DFT results

Calculations on tetragonal La₂CoGaC (P4/mmm, tetragonal) with DFT (r2SCAN) yield a d ln M/d ln V of 1.49 and a hydrostatic bulk modulus of 81.1 GPa.

With DFT (r2SCAN), we obtain for monoclinic EuCu₂Sn₂ (C2/m, monoclinic) a d ln M/d ln V of 0.04 and a hydrostatic bulk modulus of 69.2 GPa.